DFT results

| Formula | Space group | Case | Method | Remark | Result |
|---|---|---|---|---|---|
| CaLaNi2 | R3m | - | r2SCAN+rVV10 | - | average volume per atom 25 A^3/atom |
| Ta₀.₅Ti₀.₅C | #225 | statistically disordered mixed crystal | r²SCAN | - | average volume per atom 11 A^3/atom |
| rhombohedral barium cyanamide (101̄0) | - | terminated by N over Ba, from the bulk band edges | r²SCAN | - | E_vac − E_VBM 4.3 eV |
| thorium germanate (101) | #141 | terminated by Th over 2 O, from the bulk band edges | r²SCAN | - | E_vac − E_CBM 0.6 eV |
| bridgmanite (magnesium metasilicate) | - | Si on the Mg site | DD-RSH-CAM | further charges may be stable | E(+2/+1) - E_VBM 5.99 eV; E_CBM - E(+2/+1) 3.89 eV; E(+1/0) - E_VBM 6.64 eV; E_CBM - E(+1/0) 3.23 eV; E(0/-2) - E_VBM 8.19 eV; E_CBM - E(0/-2) 1.69 eV |
| Gd₂OSe₂ (001) | #62 | terminated by Se over Gd, Gd, O, Se and Se | r²SCAN | - | E − E_VBM of occupied surface states 0.43 eV; tensile surface stress τ averaged over in-plane directions -0.2 N/m |
| BaSr2Pd | Cmcm | - | r2SCAN+rVV10 | - | exfoliation energy (E_exf) 48.2 meV Å⁻²; E_exfol/atom 274 meV/atom; monolayer density of states at the Fermi level 0.55 per eV per atom; work function W of the 2D sheet 2.62 eV; M_tot (monolayer) 0.54 μB per formula unit |
| MgHg2Te3 | Cmc21 | (110) surface, ending in MgHgTe2 over Hg2Te2, from the bulk band edges | HSE | - | E_vac − E_VBM 5.5 eV |
| monoclinic zirconia | #14 | Y at the Zr position adjacent to Y at the Zr position | HSE | the host may rearrange around Y_Zr–Y_Zr(+1); the host may rearrange around Y_Zr(+1) | binding energy E_b (Y_Zr⁰ + Y_Zr⁺¹ → (Y_Zr-Y_Zr)⁺¹, positive means attraction) 1.25 eV |
| CoNb₃S₆ (101̄0) | #182 | terminated by half a layer of Nb₂S₄ over CoNb₂S₄ | r²SCAN | - | surface energy per unit area 1.4 J m⁻² |
| ZnTe | - | In migration by the interstitial mechanism, zinc-blende, charge +3 | RPA+ on HSE06's orbitals | In r2SCAN a form with the displaced host atom further from the guest, or the host further rearranged, lies up to 0.9 eV below the lowest compact form; this method missed its lab check | energy barrier for migration in three dimensions 0.64 eV |
| wurtzite aluminum nitride | - | Ti at the Al position adjacent to Li at the Al position | HSE | - | E(+1/0) - E_VBM 0.61 eV; E_CBM - E(+1/0) 4.99 eV; E(0/-1) - E_VBM 1.33 eV; E_CBM - E(0/-1) 4.27 eV; E(-1/-2) - E_VBM 4.58 eV; E_CBM - E(-1/-2) 1.02 eV |